amorphous Ga-Zn oxide (Ga:Zn = 1:2), O atom (bonded to 1 Ga and 2 Zn; 3.24 Å from the defect) at an O vacancy holding one H (charge +1; as H on metal; the missing O was bonded to 2 Ga and 2 Zn; nearest metals Ga at 1.7 Å, Zn at 2.5 Å, Zn at 2.7 Å, Zn at 3.4 Å and Ga at 3.6 Å) by DFT-r2SCAN (remark: such values missed their lab check; a learned potential made the glass; includes a lasting rearrangement of the glass) => C_Q(¹⁷O) 2.75 MHz, asymmetry parameter η of the electric field gradient tensor 0.22
hafnium zirconate (HfZrO$_4$) (Cmmm), Ge$_\text{Zr}$ center by r2SCAN with HSE06 band edges => zero-phonon transition energy for hole capture by the q = -2 defect 3.49 eV, lattice reorganization energy λ (h⁺ capture, initial q = -2) 1.22 eV, average phonon energy for hole capture in charge state -2 60 meV, Huang–Rhys factor S (lower bound, hole capture, q = -2) 20.4, crossing-point barrier for nonradiative multiphonon hole capture by the center in charge state -2 1.05 eV, emission linewidth at 300 K for hole capture by the -2 charge state 0.70 eV
dipalladium silicide (Pd$_2$Si) (P$\bar{6}$2m), (10$\bar{1}$1) surface plane, outer planes as cut: Pd/Pd/Pd/Pd at depths of 0.0/0.3/0.6/1.1 Å by optB88-vdW//rev-vdW-DF2 (remark: not checked against measurements) => surface energy γ (at mid-range chemical potentials) 1.8 J/m2
anatase TiO2 with 4 Al for Ti and 2 O vacancies in 8 formula units, lowest arrangement found, stress-free, space group P1, the ideal anatase cell's axes a ≤ b, single domain at 0 K and fixed strain by r2SCAN+rVV10 with PBEsol's Born charges and ε∞ (remark: this method missed its lab check; the anatase cell is probably only metastable; the anatase cell is partly reconstructed) => avg. static dielectric constant κ 16.2, a-axis static dielectric constant 11.6, static relative permittivity along the b axis 20.2, static dielectric constant along c 16.8
gaseous WF5(OH)⁻, doublet, anion of: pentafluoro(hydroxo)tungsten by ωB97X-D3(BJ) => energy of zero-point vibrations 0.656 eV, lowest harmonic wavenumber ν̃_min 118 1/cm, highest harmonic vibrational frequency 3837 1/cm
8-formula-unit anatase TiO$_2$ supercell with 1 Zr substituted for Ti, (001) layer biaxially strained by -2%, P1 space group by DD-PBE0 on r2SCAN+rVV10 geometries (remark: not checked against measurements) => calculated VBM–CBM gap 3.8 eV
gaseous TiF(OH)3⁺, doublet, cation of: fluorotrihydroxotitanium by ωB97X-D3(BJ) => min ρ$_{spin}$(OH ligand, Hirshfeld) 0.03, highest Hirshfeld spin population of any OH ligand 0.95
free pair of neutral chlorine and rubidium atoms, lowest electronic state found, relative to the separated-atom limit by scalar-relativistic CCSD(T) (remark: not checked against measurements) => interaction energy at a separation of 0.4 Å 2299.9 eV, interaction energy at a separation of 0.45 Å 1683.7 eV, interaction energy at a separation of 0.5 Å 1225.8 eV, interaction energy at a separation of 0.6 Å 697.1 eV, interaction energy at a separation of 0.7 Å 435.5 eV, interaction energy at a separation of 0.8 Å 287.5 eV
tetragonal (P42/nmc) HfO2 with Be on 9.38% of the cation sites and compensating vacancies on 4.69% of the O sites, stress-free, one quasi-random Hf29Be3O61 cell by DFT-PBEsol (remark: the same calculation in r2SCAN+rVV10 missed its lab check; the tetragonal cell is distorted, and is tetragonal only on average) => mean static k value at fixed strain 27.1, smallest principal static relative permittivity, strain-clamped 20.4, intermediate principal value of the clamped static dielectric tensor 24.9, highest principal component of the static clamped-strain permittivity 36.0
alpha-Al2O3 (R-3c), vacancy of O, net spin 1 μB at charge +1 and 0 μB at charge 0 by HISS (remark: such values missed their lab check) => E$_{em}$ for electron capture at q = +1 (vertical, if radiative) 2.92 eV, vertical absorption energy for exciting an electron from the defect at charge 0 to the conduction band 6.41 eV, vertical emission energy for recombination of a valence band hole with the defect in charge state 0 3.03 eV, vertical photoionization energy for hole emission from charge state +1 6.53 eV
CHCHCCHCHO* on Ru(0001) by RPBE//rev-vdW-DF2 (remark: the same calculation in rev-vdW-DF2 missed its lab check) => formation energy referenced to gas-phase CH$_4$, H$_2$O and H$_2$ 6.47 eV
gaseous ZrCl4(PH3), name: tetrachloro(phosphine)zirconium by ωB97X-D3(BJ) => largest Cl–Zr–P bond angle 179 °
the gas-phase reaction Pb(OiPr)4 → Pb(OH)(OiPr)3 + propene by transition-state theory on ωB97M(2)//ωB97M-V (remark: not checked against measurements) => log10 of the first-order rate coefficient at the high-pressure limit, in s⁻¹, at 200 °C -12.7, log10 of the first-order rate coefficient at the high-pressure limit, in s⁻¹, at 300 °C -8.0, log10 of the first-order rate coefficient at the high-pressure limit, in s⁻¹, at 400 °C -4.6
transfer of one N(CH$_3$)$_2$ ligand from adsorbed W(N(CH$_3$)$_2$)2 to the W(110) surface (leaving adsorbed W(N(CH$_3$)$_2$)) by harmonic transition-state theory on r2SCAN+rVV10//rev-vdW-DF2 (remark: the same calculation in rev-vdW-DF2 missed its lab check on barriers) => log10 k$_f$(200 °C) in s⁻¹ -0.8, log10 k$_f$(300 °C) in s⁻¹ 1.7, log10 k$_f$(400 °C) in s⁻¹ 3.4, log10 of the reverse rate constant in s⁻¹ at 300 °C, per site at unit coverages 8.9
gas-phase oxidative addition Ru(cymene) + HCl → RuH(cymene)Cl, cymene: p-cymene by ωB97X-D3(BJ) => second reactant's reacting Cl–H bond length 1.28 Å, second-reactant Mayer bond order for the Cl–H bond that undergoes reaction 0.99, q$_{Hirshfeld}$(Cl) in reactant 2 -0.13 e
gaseous MoBr2(CO), name: dibromo(carbonyl)molybdenum by ωB97M-V//ωB97X-D3(BJ) (remark: not checked against measurements) => IP_vert 8.57 eV, AIE 8.12 eV, vertical electron affinity 2.21 eV, electron affinity E(optimized neutral) − E(optimized anion) 2.48 eV, vertical detachment energy of the anion 2.80 eV
ordinary Si–O bond in the vicinity of the interface of amorphous La$_2$O$_3$ on amorphous SiO$_2$, 2.7 Å into the amorphous SiO2 from interface 1, total charge 0, reaction: Si-O + a free H atom → Si• + H-O by r2SCAN + harmonic transition-state theory (remark: one path at one site in one model; an end point may not be fully relaxed; may include a change elsewhere in the stack; more than one step, with one saddle converged; the path dips below its start; only H's modes are counted, with one too many at the saddle; no tunnelling; not checked against measurements) => hydrogen/deuterium rate ratio of the forward reaction at 125 °C 0.2, hydrogen/deuterium rate ratio of the forward reaction at 400 °C 0.5
otherwise H-covered Si(001)-2×1, band of the rock of SiH3 bonded to Ge (4 modes per cell) at the reacting site after the step Si2H6(g) → SiH3* + SiH3* (at the two atoms of one dimer (bare Ge and bare Ge)), 2.4 nm² cell by DFT-PBEsol (remark: not checked against measurements; the product may have lower forms) => I$_{IR}$ per cell (E ⊥ surface) 0.5 km/mol
am-InGaZnO$_4$, Ga atom (with a share of the trapped electrons; neighbours O at 1.87, 1.88 and 1.93 Å; nearest metal In at 2.66 Å; 2.78 Å from the defect) at interstitial H (charge -1; as a hydroxyl; nearest metals Zn at 2.4 Å, Zn at 2.4 Å, Zn at 2.5 Å, In at 2.7 Å and Ga at 2.8 Å) by HSE06 on r2SCAN geometries (remark: such values missed their lab check; a learned potential made the glass; metals trap two of the electrons, and in HSE06 such forms are almost never as stable as charge +1; includes a lasting rearrangement of the glass) => ⁷¹Ga QCC (C_Q) 22.6 MHz, asymmetry parameter η of the electric field gradient tensor 0.49
monocation [Pb(C$_2$H$_2$N$_3$)(H$_2$O)$_3$]⁺ in water solution, distorted seesaw, singlet, ligand bound by 1 ring N; ligand, in any protonation state: 1,2,4-triazole by B3LYP-D4/C-PCM with no outer waters => length of the O–H bond to the most positive H atom 0.971 Å, zero-point vibrational energy (ZPVE) 315.7 kJ/mol, coordination number of the Pb center 4
initially bare Al(111), after adsorbing 21.8 F per nm², removal of one surface atom as AlF3(g), 0.83 nm² cell by RPBE//r2SCAN+rVV10 (remark: not checked against measurements; a rebuilt layer, which a real surface needn't reach; an upper bound) => ΔE$_{removal}$ at the most favorable site found, with any ligands drawn from the surface 1.79 eV
ion-pair production in the gas phase (e + GeHF$_3$ → GeF$_3$⁺ + H⁻ + e) by ωB97M-V//ωB97X-D3(BJ) (remark: not checked against measurements) => 0 K thermochemical limit for the reaction 12.92 eV
gas-phase dissociative attachment (e + AgCl(NH$_3$) → NH$_3$ + AgCl⁻) by B2GP-PLYP-D3(BJ)//ωB97X-D3(BJ) (remark: not checked against measurements) => 0 K thermochemical limit for the reaction -0.22 eV
elemental magnesium (Mg) (I4/mmm), r2SCAN lattice parameters and atomic positions by DFT-PBEsol (remark: in the main functional it relaxed into a higher symmetry; the lattice has imaginary phonons at 295 K in one or more functionals) => Sharvin conductance per unit area through the (001) plane 0.984 ×10¹⁵ S/m², Sharvin conductance per unit area through the (100) plane 0.983 ×10¹⁵ S/m², Sharvin conductance per unit area through the (110) plane 0.985 ×10¹⁵ S/m², Sharvin conductance per unit area through the (101) plane 0.981 ×10¹⁵ S/m², Sharvin conductance per unit area through the (111) plane 0.984 ×10¹⁵ S/m²